First-principles data

gaseous Mn(NH2)(CO)3⁺ (sextet, cation of: amidotricarbonylmanganese) was studied in ωB97M-V//ωB97X-D3(BJ) (remark: a ground state's spin is unsure), where its electronic energy of the quartet relative to the sextet equals 0.44 eV.